Computed values

r²SCAN+rVV10 predicts that RuNi2Cu (space group P-6m2) has a resistivity times mean free path, ρλ (in the basal plane) of 6.228 10⁻¹⁶ Ω m² and a resistivity times mean free path, ρλ (along c) of 6.944 10⁻¹⁶ Ω m².
MS-B86bl gives SrRhGa (space group P4/nmm, no. 129) a formation energy of -0.6 eV per atom.
LDA predicts that ordered Zn0.25Hg0.75Te (space group R3m, no. 160) (at the lattice parameters of ZnCd3Te4) has a computed band gap of 0.0 eV.
HSE gives SrYSn4 (space group I-4m2, no. 119) a computed band gap of 0.0 eV.